LDA + Kubo-Greenwood on PBEsol geometries run on RuAl (Pm-3m), randomly placed Ta atoms on Al sites, 2.8 per 100 lattice sites, or 6% of the Al sites, atoms at rest, averaged over directions finished: electrical resistivity in the T → 0 limit = 11.5 μΩ cm, ρ_res/c (c = defect concentration) = 4.1 μΩ cm per % of sites